Computed values

Calculations on an H atom (neighbours Ga at 1.59 Å (which has 3 O); nearest O at 2.59 and 2.69 Å) at an O vacancy holding one H (charge +1; as H on metal; the missing O was bonded to 4 Ga; nearest metals Ga at 1.9 Å, Ga at 2.2 Å, Ga at 2.3 Å, Ga at 2.5 Å and Ga at 3.3 Å) in amorphous InGaO_x (In/Ga = 1/5) with r2SCAN (remark: such values missed their lab check, which had only other elements; a learned potential made the glass) yield a quadrupole coupling C_Q of ²H of 0.073 MHz and a field-gradient asymmetry η of 0.10.

Calculations on an H atom (neighbours Ga at 1.64 Å (which has 3 O), In at 2.30 Å (5 O); nearest O at 2.83 and 2.85 Å) at an O vacancy holding one H (charge +1; as H on metal; the missing O was bonded to 3 In and 1 Ga; nearest metals Ga at 1.9 Å, In at 2.3 Å, In at 2.5 Å, In at 2.8 Å and In at 3.5 Å) in amorphous In-Ga-Zn oxide (In:Ga:Zn = 10:1:1) with r2SCAN (remark: such values missed their lab check, which had only other elements; a learned potential made the glass) yield a quadrupole coupling C_Q of ²H of 0.058 MHz and a field-gradient asymmetry η of 0.17.

With LAK on r2SCAN geometries, we obtain for an H atom (neighbours Zn at 1.63 Å (which has 3 O), In at 2.26 Å (5 O); nearest O at 2.58 and 2.77 Å) at interstitial H (charge -1; as H on metal; nearest metals Zn at 1.6 Å, In at 2.3 Å, In at 2.6 Å, Zn at 3.7 Å and Ga at 3.7 Å) in amorphous phase of In-Ga-Zn-O with 3:1:1 cation stoichiometry (remark: such values missed their lab check, which had only other elements; a learned potential made the glass; usually not the lowest form at this charge; includes a lasting rearrangement of the glass) a quadrupole coupling C_Q of ²H of 0.059 MHz and a field-gradient asymmetry η of 0.26.

With r2SCAN, we obtain for an H atom (neighbours In at 2.10 Å (which has 4 O), In at 2.16 Å (5 O), In at 2.26 Å (5 O); nearest O at 2.72 and 2.91 Å) at an O vacancy holding two H (charge +2; as one H on metal and a hydroxyl; the missing O was bonded to 4 In; nearest metals In at 2.2 Å, In at 2.2 Å, In at 2.2 Å, In at 2.7 Å and In at 3.8 Å) in amorphous InGaO_x (In/Ga = 3/1) (remark: such values missed their lab check, which had only other elements; a learned potential made the glass) a quadrupole coupling C_Q of ²H of -0.021 MHz and a field-gradient asymmetry η of 0.86.